{"formula": "NbTi2C2N", "sg": "P3m1, no. 156", "xc": "vdW-DF3-opt2", "formation energy from the elements [eV per atom]": -1.2}
{"formula": "FeCoS2", "sg": "P-4m2, no. 115", "xc": "rev-vdW-DF2", "formation energy from the elements [eV per atom]": -0.6}
{"formula": "Ti4Ta4SeS3", "sg": "I4mm, no. 107", "xc": "r2SCAN+D3(BJ)", "formation energy from the elements [eV per atom]": -1.0}
{"formula": "LiCuSe", "sg": "F-43m, no. 216", "xc": "HSE", "formation energy from the elements [eV per atom]": -0.8}
{"formula": "HfZr3H8", "sg": "I4/mmm", "xc": "r²SCAN", "formation energy from the elements [eV per atom]": -0.6}
{"formula": "HfMoB4", "sg": "Immm", "xc": "r2SCAN+D3(BJ)-ATM+SOC", "formation energy from the elements [eV per atom]": -0.7}
{"formula": "Sn3PbS3Se", "sg": "Cm", "xc": "PET-OMat-S (machine-learned potential)", "formation energy from the elements [eV per atom]": -0.5}
{"formula": "Na3AuO", "sg": "Pm-3m", "xc": "SevenNet-0 (machine-learned potential)", "formation energy from the elements [eV per atom]": -0.9}
{"formula": "Zn2Sn2PAs3", "sg": "C2, no. 5", "xc": "HSE", "formation energy from the elements [eV per atom]": -0.3}
{"formula": "Hf2MoRu", "sg": "P4/mmm", "xc": "HSE", "remark": "doubtful: it includes the strain energy of another functional's geometry", "formation energy from the elements [eV per atom]": -0.4}
{"formula": "Mg2ScZrAu2In2", "sg": "P-4m2", "xc": "GGA-PBEsol", "formation energy from the elements [eV per atom]": -0.5}
{"formula": "Mn5Pt", "sg": "Cmmm", "xc": "rVV10", "remark": "doubtful: it includes the strain energy of another functional's geometry", "formation energy from the elements [eV per atom]": 0.0}
{"formula": "Sb4GaNAs4", "sg": "I-4", "xc": "rev-vdW-DF2", "formation energy from the elements [eV per atom]": 0.2}
{"formula": "TiIrRhPb", "sg": "I-4m2, no. 119", "xc": "vdW-DF3-opt2", "formation energy from the elements [eV per atom]": -0.3}
{"formula": "Ba2Mg4Se5S", "sg": "C2, no. 5", "xc": "GGA-PBEsol", "formation energy from the elements [eV per atom]": -1.5}
{"formula": "Hf3LiAl2", "sg": "P4/mmm, no. 123", "xc": "r²SCAN", "formation energy from the elements [eV per atom]": -0.1}
{"formula": "ZrMoAl6", "sg": "P4/mmm, no. 123", "xc": "MACE-MPA-0 (machine-learned potential)", "formation energy from the elements [eV per atom]": -0.4}
{"formula": "Mg2ZnN2", "sg": "C2/m, no. 12", "xc": "optB88-vdW", "formation energy from the elements [eV per atom]": -0.8}
{"formula": "MgCd2Zn3O6", "sg": "R3, no. 146", "xc": "GGA-PBEsol", "formation energy from the elements [eV per atom]": -1.5}
{"formula": "BaPdNiAl", "sg": "R3m, no. 160", "xc": "r²SCAN", "formation energy from the elements [eV per atom]": -0.5}
{"formula": "SrGaH5", "sg": "P2_1, no. 4", "xc": "LDA", "formation energy from the elements [eV per atom]": -0.4}
{"formula": "Ag2ScGaSe2Te2", "sg": "C2", "xc": "GGA-PBEsol", "formation energy from the elements [eV per atom]": -0.5}
{"formula": "YSc2AlInN5", "sg": "Cm", "xc": "GGA-PBEsol", "formation energy from the elements [eV per atom]": -1.3}
{"formula": "TiPt3", "sg": "I4/mmm, no. 139", "xc": "PET-MAD-S 1.6 (machine-learned potential)", "formation energy from the elements [eV per atom]": -0.9}
{"formula": "MgY2HfO6", "sg": "R3, no. 146", "xc": "r²SCAN", "formation energy from the elements [eV per atom]": -3.6}
{"formula": "La2AsO2", "sg": "I4/mmm, no. 139", "xc": "HSE", "formation energy from the elements [eV per atom]": -2.8}
{"formula": "GaB2P3", "sg": "P3m1, no. 156", "xc": "RPA@r2SCAN", "formation energy from the elements [eV per atom]": -0.3}
{"formula": "RhAsSe", "sg": "Pca2_1, no. 29", "xc": "GGA-PBEsol", "formation energy from the elements [eV per atom]": -0.6}
{"formula": "Zr5Co4Cu", "sg": "P4/mmm", "xc": "GGA-PBEsol", "formation energy from the elements [eV per atom]": -0.3}
{"formula": "CuTaSn", "sg": "P6_3/mmc, no. 194", "xc": "HSE", "remark": "doubtful: it includes the strain energy of another functional's geometry", "formation energy from the elements [eV per atom]": 0.1}
{"formula": "TiV3", "sg": "Fm-3m, no. 225", "xc": "r²SCAN", "formation energy from the elements [eV per atom]": 0.1}
{"formula": "LaYCu2O4", "sg": "P-3m1, no. 164", "xc": "HSE", "formation energy from the elements [eV per atom]": -2.5}